## 4H-SiC (P63mc), Si on C's site next to interstitial O, 4H polytype, charge +1, spin 1/2, on the quasi-cubic site of C, about C1 symmetry
r2SCAN on HSE06 geometries results
remark: this charge is never the stable one
total net spin on carbon atoms: 0.28 electrons
total net spin on oxygen atoms: 0.08 electrons
total net spin on silicon atoms: 0.64 electrons

## diamond-cubic Ge (Fd-3m), interstitial C, at the measured lattice, charge +1, spin 1/2, about C2v symmetry
r2SCAN on HSE06 geometries results
total net spin on carbon atoms: 0.67 electrons
total net spin on germanium atoms: 0.33 electrons

## baddeleyite-type hafnium(IV) oxide, C on the O site complexed with Sc on the Hf site, charge 0, spin 1/2, on the O site with 3 Hf at a mean 2.08 Å, about C1 symmetry
HSE06 hybrid DFT results
total net spin on carbon atoms: 0.65 electrons
total net spin on hafnium atoms: 0.10 electrons
total net spin on oxygen atoms: 0.24 electrons
total net spin on scandium atoms: 0.01 electrons

## low quartz (silicon(IV) oxide), C on the Si site complexed with Hf on the Si site, charge +1, spin 1/2, about C1 symmetry
DD-PBE0 on HSE06 geometries results
total net spin on carbon atoms: 0.00 electrons
total net spin on hafnium atoms: 0.00 electrons
total net spin on oxygen atoms: 1.01 electrons
total net spin on silicon atoms: -0.01 electrons